DFT results

Ta3Nb3Pt2 in Pmm2 by PET-OMat-S (machine-learned potential) => shear modulus (VRH average) 92.27 GPa, Young's modulus (Voigt–Reuss–Hill average) 239.9 GPa, Poisson's ratio νH in the Hill approximation 0.300, polycrystalline longitudinal sound velocity 4.741 km/s, polycrystalline shear wave velocity 2.535 km/s, elastic Debye temperature θD 324.6 K
GeGaBiSe in P3m1, with the lattice vectors of GeGaSbSe by PET-OMat-S+D3(BJ) (machine-learned potential) => shear modulus (VRH average) 18.65 GPa, Young's modulus (Voigt–Reuss–Hill average) 48.42 GPa, C11 79.15 GPa, C12 27.90 GPa, C13 27.07 GPa, C33 48.26 GPa